Calculated properties

- YNiHgSn2 (I-4m2): HSE06 wavenumber of the lowest-lying optical phonon at the Brillouin zone centre (negative if imaginary) -42.43 cm-1